First-principles data

We ran EAM (force field) on a (10-11)-oriented surface of Co1 Fe4 in R-3m, no. 166 (6.2-Å-thick slab) and found that its surface energy is 1.68 J/m2. When the (111) surface of L12 Ni3Pt in Pm-3m (8.3 Å film) is calculated with PBEsol, the surface energy is 2.09 J/m2. We ran MACE-MPA-0 (machine-learned potential) on the (010) surface of Hf2CN in Pmmn (9.1 Å film) and found that its surface energy is 1.79 J/m2. When a (0001)-oriented surface of Fe2S3 (ferric sulfide) in R-3c, no. 167 (4.6-Å-thick slab) is calculated with PET-MAD-S 1.6 (machine-learned potential), the surface energy is 1.01 J/m2. We ran PBEsol on the (001) surface of In2O3 in C2/c (10.6 Å film) and found that its surface energy is 0.88 J/m2. When the (110) surface of Na2Mg2SbAs in Pmma (6.7 Å film) is calculated with PET-MAD-S 1.6 (machine-learned potential), the surface energy is 0.62 J/m2. When a (001)-oriented surface of orthorhombic TiNiSi in Pnma, no. 62 (14.1-Å-thick slab) is calculated with MACE-MPA-0 (machine-learned potential), the surface energy is 2.47 J/m2. When a (10-10)-oriented surface of Pb3 S1 Te2 in P-3m1, no. 164 (11.7-Å-thick slab) is calculated with PET-MAD-S 1.6 (machine-learned potential), the surface energy is 0.37 J/m2. When a (110)-oriented surface of fluorite-type platinum dialuminide (8.4-Å-thick slab) is calculated with rSCAN (remark: doubtful: it includes the strain energy of another functional's geometry), the surface energy is 1.39 J/m2. When a (010)-oriented surface of Ge1 Pd2 Si1 in Pmc21, no. 26 (6.3-Å-thick slab) is calculated with PET-OMAD-S (machine-learned potential), the surface energy is 1.66 J/m2. When a (100)-oriented surface of Se1 Ta2 in P4/nmm, no. 129 (5.0-Å-thick slab) is calculated with MACE-MPA-0 (machine-learned potential), the surface energy is 1.64 J/m2. When a (010)-oriented surface of C1 N2 Ta3 in Amm2, no. 38 (4.6-Å-thick slab) is calculated with RPBE (remark: doubtful: it includes the strain energy of another functional's geometry), the surface energy is 3.06 J/m2. We ran PBEsol on a (10-10)-oriented surface of Mn2P (dimanganese phosphide) in P-62m, no. 189 (10.4-Å-thick slab) and found that its surface energy is 2.38 J/m2. We ran PW91 on a (110)-oriented surface of Ni1 Ru1 in P4/mmm, no. 123 (16.5-Å-thick slab) (remark: doubtful: it includes the strain energy of another functional's geometry) and found that its surface energy is 2.49 J/m2. We ran PET-MAD-S 1.6 (machine-learned potential) on the (11-20) surface of CdMgSTe in P3m1 (8.6 Å film) and found that its surface energy is 0.29 J/m2. We ran PBE on a (001)-oriented surface of Hf1 O4 Sn1 in P21/c, no. 14 (5.4-Å-thick slab) and found that its surface energy is 1.21 J/m2. When the (0001) surface of hcp K in P63/mmc (7.8 Å film) is calculated with PBE, the surface energy is 0.11 J/m2. Experiment gives K (bcc, Im-3m) a mean surface energy of 0.149 J/m². When the (110) surface of Sc4AlN5 in I4/m (4.9 Å film) is calculated with PET-OMAD-S (machine-learned potential), the surface energy is 2.19 J/m2. When a (110)-oriented surface of B1 indium nitride (11.5-Å-thick slab) is calculated with PBE+D3 (remark: doubtful: it includes the strain energy of another functional's geometry), the surface energy is 1.84 J/m2. When a (101)-oriented surface of CuO (cupric oxide) in P42/mmc, no. 131 (10.3-Å-thick slab) is calculated with PBEsol (remark: doubtful: it includes the strain energy of another functional's geometry), the surface energy is 0.77 J/m2. When the (10-10) surface of wurtzite ZnSe in P63mc (14.0 Å film) is calculated with PBE, the surface energy is 0.28 J/m2. In the lab, ZnSe (F-43m) shows a surface energy of 0.6 J/m² ((110) face, fracture energy, fracture experiments). When a (10-10)-oriented surface of Mg1 Se2 Zn1 in P63mc, no. 186 (3.6-Å-thick slab) is calculated with LDA, the surface energy is 0.52 J/m2. When a (111)-oriented surface of bcc molybdenum (5.5-Å-thick slab) is calculated with PET-OMat-S (machine-learned potential), the surface energy is 2.87 J/m2. Experimentally, Mo (bcc, Im-3m) has a mean surface energy of 2.2 J/m². We ran PBE on a (11-20)-oriented surface of S1 Se1 Zn2 in R3m, no. 160 (5.8-Å-thick slab) (remark: doubtful: it includes the strain energy of another functional's geometry) and found that its surface energy is 0.36 J/m2. We ran PET-OMat-S (machine-learned potential) on a (010)-oriented surface of As1 Ga4 P2 Sb1 in Cm, no. 8 (6.0-Å-thick slab) and found that its surface energy is 0.58 J/m2. We ran PBE on a (11-20)-oriented surface of Ge1 S1 Sn1 Te1 in R3m, no. 160 (4.1-Å-thick slab) (remark: doubtful: it includes the strain energy of another functional's geometry) and found that its surface energy is 0.12 J/m2. When a (11-20)-oriented surface of Au1 Cu1 Li4 Sb2 in R3m, no. 160 (9.0-Å-thick slab) is calculated with LDA (remark: doubtful: it includes the strain energy of another functional's geometry), the surface energy is 0.72 J/m2. When a (0001)-oriented surface of hcp silver (4.7-Å-thick slab) is calculated with r2SCAN, the surface energy is 0.88 J/m2. As measured, Ag (Fm-3m) has a mean surface energy of 1.14 J/m² (crystal-vapour). We ran PBEsol on the (001) surface of CaZnF4 in I41/a (8.2 Å film) and found that its surface energy is 0.48 J/m2. When a (110)-oriented surface of β-LiPb in Pm-3m, no. 221 (9.9-Å-thick slab) is calculated with PBE+D3 (remark: doubtful: it includes the strain energy of another functional's geometry), the surface energy is 0.66 J/m2. When a (010)-oriented surface of Ag1 Mo1 in P21/m, no. 11 (10.2-Å-thick slab) is calculated with MACE-MPA-0 (machine-learned potential), the surface energy is 1.58 J/m2. When the (11-20) surface of GaAl2Sb3 in P3m1 (8.8 Å film) is calculated with LAK (remark: doubtful: it includes the strain energy of another functional's geometry), the surface energy is 0.62 J/m2.